[r2SCAN meta-GGA] MgZnO2 (R3m), -1.5% biaxial strain in the (0001) plane: energy difference ΔE with respect to the unstrained lattice = 4.749 meV per atom, half-trace of the in-plane stress tensor (compression negative) = -4.171 GPa
[r2SCAN meta-GGA] barium aluminum oxide (BaAl2O4) (P6_322, hexagonal), ε_[1-100] = -1.5%, uniaxial: energy difference ΔE with respect to the unstrained lattice = 1.216 meV per atom, tension-positive uniaxial stress = -1.737 GPa
[DFT (PBEsol)] Na2CaHfTe4 (P2/m), -2.4% biaxial strain in the (001) plane: energy difference ΔE with respect to the unstrained lattice = 7.139 meV per atom, half-trace of the in-plane stress tensor (compression negative) = -1.608 GPa
[LAK] rock salt scandium(III) nitride (Fm-3m, cubic), (110) plane strained biaxially by +3%, remaining dimensions unchanged: energy difference ΔE with respect to the unstrained lattice = 32.15 meV per atom, half-trace of the in-plane stress tensor (compression negative) = 13.91 GPa
[PET-MAD-S 1.6 (machine-learned potential)] stannite-type Cu2HgSnTe4, under biaxial strain of +0.75% in the (001) plane: energy difference ΔE with respect to the unstrained lattice = 0.500 meV per atom, half-trace of the in-plane stress tensor (compression negative) = 0.359 GPa
[GFN1-xTB (tight binding)] Pb4 S1 Te3 (C2/m, monoclinic), ε_[010] = -0.75%, uniaxial: energy difference ΔE with respect to the unstrained lattice = 0.266 meV per atom, tension-positive uniaxial stress = -0.412 GPa
[r2SCAN meta-GGA] Br1 Cl3 Pd1 Tl2 (Amm2, orthorhombic), ε_[001] = +1.6%, uniaxial: energy difference ΔE with respect to the unstrained lattice = 0.403 meV per atom, tension-positive uniaxial stress = 0.255 GPa
[MACE-MPA-0 (machine-learned potential)] In3AlSb2As2 (R3m), -2.4% biaxial strain in the (0001) plane: energy difference ΔE with respect to the unstrained lattice = 9.963 meV per atom, half-trace of the in-plane stress tensor (compression negative) = -2.167 GPa
[CHGNet 0.3.0 (machine-learned potential)] silicon(IV) oxide (SiO2) (C2, monoclinic), ε_[100] = -1.5%, uniaxial: energy difference ΔE with respect to the unstrained lattice = 0.575 meV per atom, tension-positive uniaxial stress = -0.674 GPa
[BLYP] Ca4OS3 (Pmn21), +2.4% shear strain between [100] and [010]: energy difference ΔE with respect to the unstrained lattice = 0.214 meV per atom, τ = 0.109 GPa
[PET-OMat-S+D3(BJ) (machine-learned potential)] 3R-MoSSe, under biaxial strain of +1.5% in the (0001) plane: energy difference ΔE with respect to the unstrained lattice = 5.700 meV per atom, half-trace of the in-plane stress tensor (compression negative) = 3.328 GPa
[DFT (PBEsol)] C1 F1 O3 Rb1 Sr1 (P-6m2, hexagonal), (10-10) plane strained biaxially by +2%, remaining dimensions unchanged: energy difference ΔE with respect to the unstrained lattice = 4.381 meV per atom, half-trace of the in-plane stress tensor (compression negative) = 2.022 GPa
[TM] Ruddlesden-Popper dibarium stannate, under biaxial strain of +0.8% in the (001) plane: energy difference ΔE with respect to the unstrained lattice = 1.367 meV per atom, half-trace of the in-plane stress tensor (compression negative) = 1.578 GPa
[SG4] Cd4 Se5 Sn1 (I-4, tetragonal), (001) plane strained biaxially by +3%, remaining dimensions unchanged: energy difference ΔE with respect to the unstrained lattice = 14.02 meV per atom, half-trace of the in-plane stress tensor (compression negative) = 2.552 GPa
[SevenNet-0+D3(BJ) (machine-learned potential)] Ge1 Mg1 O8 P2 (C2/m, monoclinic), +2% strain along the [001] axis, no transverse cell relaxation: energy difference ΔE with respect to the unstrained lattice = 1.594 meV per atom, tension-positive uniaxial stress = 2.359 GPa
[r2SCAN meta-GGA] Ga1 In1 P1 Sb1 (Pmm2, orthorhombic), under biaxial strain of +3% in the (100) plane: energy difference ΔE with respect to the unstrained lattice = 18.16 meV per atom, half-trace of the in-plane stress tensor (compression negative) = 3.541 GPa
[PET-OMat-S (machine-learned potential)] Co2 Sn1 Zn1 (Fm-3m, cubic), under biaxial strain of +1.6% in the (110) plane: energy difference ΔE with respect to the unstrained lattice = 5.071 meV per atom, half-trace of the in-plane stress tensor (compression negative) = 3.603 GPa
[MACE-MPA-0 (machine-learned potential)] B8 baria, (11-20) plane strained biaxially by -3%, remaining dimensions unchanged: energy difference ΔE with respect to the unstrained lattice = 20.04 meV per atom, half-trace of the in-plane stress tensor (compression negative) = -5.185 GPa
[MS1] stannite-type Cu2CdGeTe4, ε_[001] = +1.6%, uniaxial: energy difference ΔE with respect to the unstrained lattice = 0.759 meV per atom, tension-positive uniaxial stress = 0.635 GPa
[PET-MAD-S 1.6 (machine-learned potential)] Ge2 La1 Pd1 Zn1 (I-4m2, tetragonal), under biaxial strain of +2% in the (110) plane: energy difference ΔE with respect to the unstrained lattice = 6.099 meV per atom, half-trace of the in-plane stress tensor (compression negative) = 2.473 GPa
[PET-MAD-S 1.6+D3(BJ) (machine-learned potential)] indium(II) sulfide (InS) (Pnnm, orthorhombic), under biaxial strain of -1.6% in the (001) plane: energy difference ΔE with respect to the unstrained lattice = 4.067 meV per atom, half-trace of the in-plane stress tensor (compression negative) = -1.761 GPa
[WC] As1 Br1 Sr2 (R-3m, rhombohedral), under biaxial strain of +3.6% in the (0001) plane: energy difference ΔE with respect to the unstrained lattice = 15.13 meV per atom, half-trace of the in-plane stress tensor (compression negative) = 2.004 GPa
[SCAN+rVV10] rock-salt CdS (Fm-3m), +2% biaxial strain in the (001) plane: energy difference ΔE with respect to the unstrained lattice = 6.656 meV per atom, half-trace of the in-plane stress tensor (compression negative) = 2.992 GPa
[DFT (PBEsol)] zinc-blende SiGe (F-43m), +2.25% uniaxial strain along [110]: energy difference ΔE with respect to the unstrained lattice = 4.683 meV per atom, tension-positive uniaxial stress = 3.094 GPa